Calculated properties

Formula	Space group	Case	Method	Formation energy [eV per atom]	expt.
B1 Ca2 F1 N2	Pnma, no. 62	-	r²SCAN	-2.10	-
C2 O4 Pb1	C2/c, no. 15	-	r2SCAN+rVV10	-1.32	C2 O4 Pb1 (P-1): formation enthalpy -851.4 kJ/mol, or -1.261 eV/atom (298 K)
Nb12 Se16 Zn1	P-1, no. 2	-	r2SCAN+rVV10	-0.96	-
AgCuCdSiS4	I-4	-	r2SCAN+rVV10	-0.59	-
Sc6SiS4	Cmcm	-	r2SCAN+rVV10	-1.76	-
Cr2 Ge3 Ti3	P6_3/mcm, no. 193	nonmagnetic calculation	r2SCAN+rVV10	-0.46	-
high-temperature BaGeO3	-	-	HSE06	-2.36	-
Te3 Zr2	C2/m, no. 12	-	r2SCAN+rVV10	-1.03	-
Li2 Mg3	R-3m, no. 166	-	r²SCAN	-0.04	-
MgPo	F-43m	-	r2SCAN+rVV10	-0.73	-
Al1 Fe2 Mo1	Fm-3m, no. 225	-	r²SCAN	-0.11	-
CuInGeS4	I-4	-	HSE06+D3	-0.53	-